{"formula": "zirconium monocarbide", "sg": "Fm-3m, no. 225", "case": "under uniaxial tension along [110], all other stress components relaxed", "xc": "r2SCAN", "remark": "past the first instability in r2SCAN", "lateral strain ε_lat parallel to [001] at 30% axial extension [%]": -5.3, "lateral strain ε_lat parallel to [001] at 32.5% axial extension [%]": -5.5, "lateral strain ε_lat parallel to [001] at 35% axial extension [%]": -5.8, "lateral strain ε_lat parallel to [001] at 37.5% axial extension [%]": -5.9}